DFT results

We ran r2SCAN+rVV10 on the Im-3m W(110)/P63mc AlN(11-20) interface and found that its shortest distance across is 2.12 Å and its interface dipole is 1.21 eV.